Within DFT-r2SCAN, MgZnO2 in P4/mmm is found to have an elastic shear modulus of 103 GPa and a Young's modulus of 259 GPa.
Mo2 S4 Se2 Si1 in P2_1/c, no. 14 was studied in DFT-r2SCAN, where its calculated density equals 3.90 g/cc, its energy above the convex hull of competing phases equals 18 meV/atom and its atomization energy per atom equals 4.46 eV atom⁻¹.
Within r²SCAN+rVV10, Al2 Sr1 Te4 in I422, no. 97 is found to have a bulk modulus B of 29 GPa.
Within DFT-HSE06, NaMg2AlO4 in Pmn21 is found to have a calculated minimum vertical gap between the valence and conduction bands of 5.45 eV, a calculated density of 2.81 g/cc and an energy above the convex hull of competing phases of 59 meV/atom.
Within the study of doping limits (r²SCAN+rVV10, against HSE06's band edges), MgCd2Zn2Se5 in I-4m2 is found to have a p-type pinning level E_pin − E_VBM of -0.14 eV, an E_CBM − E_pin for n-type doping of -0.36 eV and a larger of the n-type and p-type doping limits of -0.14 eV.
pyrochlore La2Hf2O7 in Fd-3m (ion: Cu, by: interstitial, directions: 1) was studied in a search for hops corrected in HSE06 (with a learned potential, which alone relaxed some or all structures), where its copper interstitial migration energy along the most favorable pathway (HSE06) equals 1.29 eV.
Bi8 In1 Ir1 O48 Sc6 Sr16 in P-1, no. 2 was studied in r²SCANh, where its V/N equals 14 A^3/atom.
Within DFT-r2SCAN, Co7 Ge2 in Cmcm, no. 63 is found to have an elastic shear modulus of 62 GPa and a Young's modulus of 168 GPa.
Bi1 K1 O3 Rb2 in P2_13, no. 198 was studied in DFT-HSE06, where its E_form equals -1.3 eV atom⁻¹.
Within DFT-r2SCAN, a (1 1 1)-oriented Ge1 In14 Mg9 S32 surface in Cmm2, no. 35 is found to have a specific surface energy of 0.6 J m⁻².
Within DFT-r2SCAN, C1 S1 Zr2 in R-3m, no. 166 is found to have a calculated density of 6.01 g/cc, an energy above the convex hull of competing phases of 70 meV/atom, an atomization energy per atom of 6.97 eV atom⁻¹ and a DOS at E_F of 0.32 per eV per atom. Experiment gives C1 S1 Zr2 (P63/mmc) a density of 6.2 g/cm³ (theoretical density from lattice parameters).
Within DFT-r2SCAN, Si7 Ti17 in I422, no. 97 (remark: the magnetic order is undecided) is found to have a magnetization M of 0.1 μB per atom.
Within DFT-r2SCAN, RbLa3Hf4Ta2Te2O24 in P-3 is found to have an elastic shear modulus of 41 GPa and a Young's modulus of 107 GPa.
Ti3Os4Si in Im-3m was studied in DFT-r2SCAN, where its bulk modulus B equals 279 GPa.
Within DFT-r2SCAN, Pa3N4Te in R-3m is found to have an elastic shear modulus of 76 GPa and a Young's modulus of 196 GPa.
Within DFT-r2SCAN, F6 K1 Na1 Rb1 Tl1 in P2_1, no. 4 is found to have a bulk modulus B of 33 GPa.
Within DFT-r2SCAN, a (0 0 1)-oriented Ga2 Sc1 surface in Imma, no. 74 is found to have a specific surface energy of 1.2 J m⁻².
a (1 1 4)-oriented Al2 Ru3 Ti6 Zn1 surface in I4/mmm, no. 139 was studied in DFT-r2SCAN, where its specific surface energy equals 2.0 J m⁻².
rutile TaO2 in P42/mnm was studied in DFT-r2SCAN, where its calculated density equals 10.06 g/cc, its energy above the convex hull of competing phases equals 84 meV/atom, its atomization energy per atom equals 7.35 eV atom⁻¹ and its DOS at E_F equals 0.37 per eV per atom. Experimentally, it has a density of 9.95 g/cm³.
Ag1 Al1 Bi1 Y5 in Fmmm, no. 69 was studied in DFT-r2SCAN, where its V/N equals 28 A^3/atom.
Within DFT-r2SCAN, Ga3 Na1 S12 Y14 in Cm, no. 8 is found to have an E_form of -2.0 eV atom⁻¹.
Within DFT-HSE06, Ca1 In1 Li1 Mg1 Te4 in I-4, no. 82 is found to have a calculated minimum vertical gap between the valence and conduction bands of 2.70 eV and a calculated E_g^SOC of 2.46 eV.
Within DFT-r2SCAN, Pt2 Re2 Ta5 in I4/mmm, no. 139 is found to have a calculated density of 18.50 g/cc, an energy above the convex hull of competing phases of 30 meV/atom, an atomization energy per atom of 7.89 eV atom⁻¹ and a DOS at E_F of 0.31 per eV per atom.
Within DFT-r2SCAN, LiTaO2 in P-6m2 is found to have an E_form of -2.6 eV atom⁻¹.